First-principles data

AlNi3Ti2 in Cmmm
functional: r²SCAN
nearest neighbours (Ti–Ni): 2.51 Å
nearest neighbours (Ni–Al): 2.56 Å

Ag8Sb5As3S16 in P1
functional: HSE06
calculated band gap: 1.85 eV

Rh5HfMg2B2 in P4/mbm
functional: r²SCAN
states at the Fermi level: 0.23 per eV per atom

C30H40N2O2S4 in P-1
functional: r2SCAN+rVV10
hole mass (at 2° from b): 2.5 m_e
hole mass (at 19° from the normal to the bc plane): 40 m_e

Ta4Pd3S16 in C2/m
functional: r2SCAN+rVV10
states at Fermi level with spin-orbit coupling: 0.11 per eV per atom

Sc3Zr3FeBi2 in P-62m
functional: r2SCAN + spin-orbit coupling
magnetic anisotropy constant: 0.21 MJ/m³
magnetic anisotropy energy: 0.26 meV per magnetic atom
spin magnetisation: 0.07 T

KOH·4H2O in P21/c
functional: r2SCAN+rVV10
bulk modulus: 21 GPa

AlPd2Ca in R-3m
functional: r²SCAN
width of hyperbolic range: 0.39 eV
mean interband ε2 from 800 to 2500 nm: 7.5